Computed values

We ran MACE-MPA-0 (machine-learned potential) on ordered BaSi0.5Ge0.5O3 [Fm-3m] and found that its lowest Γ-point phonon frequency excluding acoustic modes (imaginary reported as negative) is -200.5 cm-1. We ran DFT-LDA on Cd2SnSiAs4 [I-42m] and found that its E_form is 0.0 eV/atom. We ran LAK on BaTeSe2 [P4mm] and found that its E_form is -1.1 eV/atom. We ran TASK on Li2BaSiS4 [I-42m] and found that its electron effective mass is 0.46 m_e. We ran SevenNet-0 (machine-learned potential) on CoSn2 (cobalt distannide) [I4/mcm] and found that its lowest Γ-point phonon frequency excluding acoustic modes (imaginary reported as negative) is 56.47 cm-1. When Hf3Ru2Co [P4/mmm] is calculated with r²SCAN+rVV10, the density of states within about 0.2 eV of the Fermi energy is 0.488 states/eV per atom. When ordered Mg0.75Zn0.25Se [Amm2] is calculated with r2SCAN meta-GGA, the longest Se–neighbour distance in the first coordination sphere is 2.617 Å. We ran r2SCAN meta-GGA on SrCaPd2Ga2 [P-3m1] and found that its atomic volume is 23 Å³/atom.